Calculated properties

[r2SCAN with a full core hole] low-density amorphous InGaZnO4 (4.75 g/cm³), O atom (of those within 4 Å) whose 1s level changes most at an O vacancy (charge +2) (remark: such values missed their lab check; a learned potential made the glass; some sites aren't minima in HSE06; some sites include a lasting rearrangement of the glass): O K-edge XANES onset energy shift with respect to the same atom in the defect-free host, averaged over the 3 sites where the absorber is bonded to 3 In and 1 Zn = -0.59 eV, O K-edge XANES onset energy shift with respect to the same atom in the defect-free host, averaged over the 6 sites where the absorber is bonded to 1 In and 2 Ga = -0.49 eV, ΔE_onset(O K-edge), defect minus pristine at the same atom, mean of 5 sites bonded to 1 In, 1 Ga and 1 Zn = 0.21 eV, ⟨ΔE_centroid⟩ (O K-edge XAS, same atom with defect minus without, mean over 36 sites) = -0.08 eV, O K-edge absorption centroid shift relative to the same atom without the defect, minimum over 36 sites = -0.57 eV, shift in the centre of gravity of the O K-edge absorption with respect to the same atom in the absence of the defect, maximum across 36 sites = 0.42 eV